Computed values

formula	space group	theory	result
C9H10ClFO2S	P-1	r²SCAN+rVV10	electron density of states mass 6.3 m_e; effective density of conduction states at 300 K 4e+20 per cm³; distance to the next conduction band 0.00 eV; hole mass 12 m_e; hole density of states mass 8.6 m_e; effective density of valence states at 300 K 6.4e+20 per cm³
In2Pd3Ti2	R-3m	r2SCAN meta-GGA	wavelength (dip in reflectance) 450 nm; reflectance (dip in reflectance) 45 %
CoHfInRu	F-43m	r2SCAN meta-GGA	nearest neighbours (Co–In) 2.74 Å; nearest neighbours (Hf–Co) 2.74 Å; nearest neighbours (Hf–Ru) 2.74 Å
Ga2O6Se	P4_2/mnm	r2SCAN meta-GGA	hole mass (in the ab plane) 1.5 m_e; hole mass (along c) 2.1 m_e
C18H12BeN2O2S2	Aea2	r²SCAN+rVV10	calculated band gap 2.44 eV
ZrMn6GaGe5	P-6m2	r2SCAN meta-GGA	log moment slope with log volume 1.06; hydrostatic bulk modulus 138 GPa
gamma-cobalt metavanadate	P-1	r²SCAN+U	elastic constant (C11) 174 GPa; elastic constant (C12) 66.8 GPa; elastic constant (C13) 62.3 GPa; elastic constant (C22) 191 GPa; elastic constant (C23) 67.0 GPa; elastic constant (C33) 179 GPa
Mg2O4Zr	C2/m	r²SCAN + SOC	r2SCAN gap with the coupling 4.48 eV